DFT results

- TaWSe4, Sb substituting for Ta in a sheet, 1 in 6: r²SCAN WF 5.39 eV
- NiRu (space group P4/mmm), (101) surface, 12.7 Å film: GGA-PBE WF 5.09 eV
- D022 zirconium trialuminide(100) surface, 7.9 Å film: LDA WF 4.38 eV [measured: ZrAl3 (phase not stated): work function = 3.31 eV (1400 K, approximate)]
- orthorhombic indium antimonide(010) surface (space group Pmmn), 14.6 Å film: GGA-PBEsol WF 4.30 eV [measured: InSb (zincblende, F-43m): work function = 4.8 eV (300 K)]